Crystal, Space group, System, Method, Result
YMn2SnSi, I4mm, -, r²SCAN, formation enthalpy -0.45 eV per atom
Pt2Ni2Mn4B, "P4/mmm, tetragonal", -, r²SCAN, calculated energy band gap 0.00 eV
NiY2As2 (10-12) surface, "P6_3/mmc, hexagonal", NSP calculation, r²SCAN, E_surf 1.30 J/m²
Y2LaH6, "Immm, orthorhombic", -, r²SCAN, D_calc 4.64 g cm⁻³; energy relative to competing phases 19 meV/atom; atomization energy per atom 3.67 eV per atom; DOS at E_F 0.26 per eV per atom
Mg(VO)2(PO4)2, C2/m, -, r2SCAN+U, "spin-spiral stabilization energy relative to the most stable collinear configuration 0.0 meV per magnetic atom; spin-spiral turn angle between the closest neighbors that turn, measured from collinear alignment 0.00 deg; twist rate of the spin spiral 0 ° per nm"
NbZrBaSe5, "C2/m, monoclinic", -, r²SCAN, calculated energy band gap 0.00 eV
ReTaBaNaO6, "P6_3mc, hexagonal", -, HSE, formation enthalpy -2.42 eV per atom
NbCrO5, "P2_1/c, monoclinic", -, r2SCAN+U+rVV10, calculated minimum vertical gap between the valence and conduction bands 1.97 eV
Th3Sm5K21Sb16, "R3, rhombohedral", -, r2SCAN+rVV10, cell volume per atom 42.6 Å3/atom
Mn12Ti12N5, "F-43m, cubic", -, r²SCAN, shear modulus G 108 GPa; tensile modulus 246 GPa
AgMgAs, "Pnma, orthorhombic", -, r2SCAN+rVV10, calculated energy band gap 0.00 eV
BaCu3PSe5, P1, -, r²SCAN, formation enthalpy -0.64 eV per atom
Y2LaP3, "Immm, orthorhombic", -, r2SCAN+rVV10, cell volume per atom 24.4 Å3/atom
Be2Mg2ON2, "R-3m, rhombohedral", -, r²SCAN, formation enthalpy -1.71 eV per atom
Sn2BiF, P21/m, -, r2SCAN+rVV10, D_calc 7.14 g cm⁻³; energy relative to competing phases 66 meV/atom; atomization energy per atom 3.44 eV per atom; DOS at E_F 0.00 per eV per atom
WNbS4 (0001) surface, "P-6m2, hexagonal", -, r²SCAN, E_surf 0.05 J/m²